We ran DFT-r2SCAN on Hf4N5 (space group #87) and found that its density of states within about 0.4 eV of the Fermi level is 0.180 states/eV per atom.

When EuLiO2(100) surface (space group #62) (film thickness 16.9 Å) is calculated with DFT-PBEsol, the net moment is 1.5 μB/atom.

When SnPbMgS3(11-20) surface (space group #156) (film thickness 9.9 Å) is calculated with DFT (LDA), the calculated smallest direct gap is 0.625 eV.

We ran TM on CuSrS2(001) surface (space group #63) (film thickness 9.0 Å) and found that its electron affinity is 3.9 eV.